Calculated properties

reaction RuO(dmpd)* → Ru(dmpd)* + O* on Ru(0001), dmpd: 2,4-dimethylpentadienyl
functional: harmonic transition-state theory on optB88-vdW//rev-vdW-DF2
remark: the same calculation in rev-vdW-DF2 missed its lab check on barriers; the barrier may be far too high, as the path may not begin at the reactant's lowest pose
log10 k_fwd (s⁻¹) at 200 °C: 9.2
log10 k_fwd (s⁻¹) at 300 °C: 9.8
log10 k_fwd (s⁻¹) at 400 °C: 10.2
log10 of the backward rate constant in site⁻¹ s⁻¹ at 300 °C and unit coverages: 7.7

the reaction MoHCp2* → MoCp2* + H* on Mo(110)
functional: harmonic transition-state theory on rev-vdW-DF2
remark: this method missed its lab check on barriers
log10 k_fwd (s⁻¹) at 200 °C: 12.2
log10 k_fwd (s⁻¹) at 300 °C: 12.3
log10 k_fwd (s⁻¹) at 400 °C: 12.4
log10 of the backward rate constant in site⁻¹ s⁻¹ at 300 °C and unit coverages: 11.1

C6* chain cleavage to CCCCC* and C* on Ir(211), chain-C6: a chain of bare carbon atoms
functional: harmonic transition-state theory on r²SCAN+rVV10//rev-vdW-DF2
remark: the same calculation in rev-vdW-DF2 missed its lab check on barriers; a much lower path may exist
log10 k_fwd (s⁻¹) at 200 °C: -1.2
log10 k_fwd (s⁻¹) at 300 °C: 1.5
log10 k_fwd (s⁻¹) at 400 °C: 3.4
log10 of the backward rate constant in site⁻¹ s⁻¹ at 300 °C and unit coverages: -2.1

surface reaction CCN_ads → C2_ads + N_ads on single-crystal Rh(111)
functional: harmonic transition-state theory on RPBE//rev-vdW-DF2
log10 k_fwd (s⁻¹) at 200 °C: -14.0
log10 k_fwd (s⁻¹) at 300 °C: -9.5
log10 k_fwd (s⁻¹) at 400 °C: -6.3
log10 of the backward rate constant in site⁻¹ s⁻¹ at 300 °C and unit coverages: -2.9